At the r2SCAN+rVV10 level, AgCu₂NbTe₄ (silver copper niobium telluride) (#111) shows a shear modulus G of 19 GPa and a modulus of elasticity of 48 GPa.
According to HSE06, Mg₂HfSn₂Se₈ (magnesium hafnium tin selenide) (#4) has a calculated lowest direct bandgap of 1.65 eV.
According to r2SCAN, the (111) face of W₂Be₃Si (tungsten beryllium silicide) (#212) has a γ_surf of 2.38 J m⁻².
According to r2SCAN, La₂RhTaO₇ (lanthanum rhodium tantalum oxide) (#74) has a heat of formation of -2.95 eV per atom.
According to HSE06, CdSnAs₄ (cadmium tin arsenide) (#62) has a calculated VBM–CBM gap of 0.07 eV.
At the r2SCAN level, the Cu-Ag-Au compound Cu₄AgAu₃ (#139) shows a shear modulus G of 34 GPa and a modulus of elasticity of 96 GPa.
At the HSE06 with spin-orbit coupling level, GaAl₄P₅ (gallium aluminum phosphide) (#36) shows a difference between the direct and fundamental band gaps (HSE06+SOC) of 0.36 eV and a SOC-induced band gap narrowing (HSE06) of 0.02 eV.
At the r2SCAN level, the (0001) surface of KZn4P3 (R-3m) shows a γ_surf of 0.54 J m⁻².